First-principles data

Ir thermal ALD process IrH(CO)4/O2/H2 on Ir(111), doses: 10 Pa for 2 s then 100 Pa for 10 s then 100 Pa for 10 s, with 5 s purges
functional: a mean-field microkinetic model on optB88-vdW//rev-vdW-DF2 (worse than guessing on published processes)
remark: this model missed its lab check; the model has no sink for the precursor's carbon, so any that stays limits growth; unlimited, CVD-like growth from an endless supply of gas; the outcome rests on a by-product's vapour pressure, which is very unsure
net growth per cycle (GPC) of Ir at 400 °C: 120000 atoms/nm²